Calculated properties

With GGA-PBEsol, we obtain for Ba3SnO4 (space group Pmm2) a formation energy of -2.34 eV/atom.

With SevenNet-0 (machine-learned potential), we obtain for orthorhombic Nb$_{5}$Pd intermetallic (space group Cmmm) a formation energy of -0.11 eV/atom.

Calculations on La2Ni4P3 (space group I-4m2) with optB86b-vdW (remark: doubtful: it includes the strain energy of another functional's geometry) yield a formation energy of -0.99 eV/atom.

With r²SCAN, we obtain for Hf5CrN6 (space group C2/m) (remark: not the ground state; doubtful: it includes the strain energy of another functional's geometry) a formation energy of -1.69 eV/atom.

With DFT-LDA, we obtain for tetragonal cesium rubidium tin iodide (CsRbSnI$_{6}$) (space group P4$_{2}$/mmc) a formation energy of -1.27 eV/atom.

With SevenNet-l3i5 (machine-learned potential), we obtain for trirutile Bi$_{2}$MgO$_{6}$ a formation energy of -1.24 eV/atom.

With r²SCAN, we obtain for orthorhombic TiTaIrRu$_{5}$ intermetallic (space group Pmm2) a formation energy of -0.31 eV/atom.

With PET-OMat-S (machine-learned potential), we obtain for trigonal B$_{6}$PBi$_{3}$Sb$_{2}$ (space group P3m1) a formation energy of 0.60 eV/atom.

Calculations on rhombohedral strontium bismuth sulfide (SrBi$_{2}$S$_{4}$) (space group R3m) with rev-vdW-DF2 yield a formation energy of -0.81 eV/atom.

With r²SCAN, we obtain for rhombohedral CrFe$_{5}$Ni intermetallic (space group R3m) (remark: doubtful) a formation energy of 0.18 eV/atom.

Calculations on orthorhombic PtRh$_{3}$Cu$_{2}$Al$_{10}$ intermetallic (space group Amm2) with GGA-PBEsol yield a formation energy of -0.59 eV/atom.

Calculations on a sheet of WTeO6 with GGA-PBEsol yield a formation energy of -1.33 eV/atom.

Calculations on HfV3SiC2 (space group Cmcm) with HSE yield a formation energy of -0.66 eV/atom.

Calculations on tetragonal AgSrTeBr (space group P4/nmm) with TPSS yield a formation energy of -1.25 eV/atom.

Calculations on hexagonal titanium tin antimonide (Ti$_{4}$SnSb) (space group P$\bar{6}$m2) with RPA@r²SCAN yield a formation energy of -0.40 eV/atom.

Calculations on monoclinic Sn$_{3}$Zn$_{4}$SiAs$_{8}$ (space group C2) with PET-OMAD-S (machine-learned potential) yield a formation energy of -0.13 eV/atom.

Calculations on orthorhombic SbGaS$_{2}$Se (space group Cmc2$_{1}$) with PBEsol+D3(BJ) yield a formation energy of -0.49 eV/atom.

With PET-OMat-S (machine-learned potential), we obtain for tetragonal Ca$_{6}$CTeCl$_{6}$ (space group P4/mmm) a formation energy of -1.81 eV/atom.

Calculations on orthorhombic HI (space group Pnma) with DFT-LDA yield a formation energy of -0.31 eV/atom.

Calculations on HfCrCN (space group P3m1) with HSE (remark: not the ground state; doubtful: it includes the strain energy of another functional's geometry) yield a formation energy of -0.27 eV/atom.

With WC, we obtain for tetragonal calcium hafnium chromium oxide (Ca$_{3}$HfCrO$_{7}$) (space group I4mm) (remark: doubtful: it includes the strain energy of another functional's geometry) a formation energy of -3.00 eV/atom.

With AM05, we obtain for tetragonal Hf$_{8}$Ni intermetallic (space group I4/mmm) (remark: doubtful: it includes the strain energy of another functional's geometry) a formation energy of 0.07 eV/atom.

Calculations on monoclinic calcium sulfide (CaS$_{2}$) (space group C2/c) with GGA-PBEsol yield a formation energy of -1.41 eV/atom.

Calculations on orthorhombic Ag$_{2}$CaGeO$_{4}$ (space group I222) with SevenNet-0 (machine-learned potential) yield a formation energy of -1.41 eV/atom.

Calculations on Nb3CoNi2Si3 (space group P3m1) with r²SCAN yield a formation energy of -0.13 eV/atom.

With MACE-MPA-0 (machine-learned potential), we obtain for Ni2Au3CuSn6 (space group P-31m) a formation energy of -0.20 eV/atom.

Calculations on tetragonal tantalum cobalt germanide (TaCoGe$_{2}$) (space group P4/nmm) with vdW-DF2 yield a formation energy of 0.03 eV/atom.

With GGA-PBEsol, we obtain for rhombohedral barium strontium titanium oxide (BaSrTi$_{2}$O$_{6}$) (space group R3m) a formation energy of -3.24 eV/atom.

Calculations on Co8Al (space group I4/mmm) (spins ferromagnetic) with r²SCAN yield a formation energy of -0.11 eV/atom.

With r²SCAN, we obtain for Cd3HgSeS3 (space group P1) a formation energy of -0.63 eV/atom.

With mBEEF, we obtain for rhombohedral Na$_{3}$Ag$_{3}$Bi$_{2}$ intermetallic (space group R$\bar{3}$m) a formation energy of -0.27 eV/atom.

With PET-MAD-S 1.6 (machine-learned potential), we obtain for trigonal Hg$_{2}$SnSTe$_{2}$ (space group P3m1) a formation energy of -0.20 eV/atom.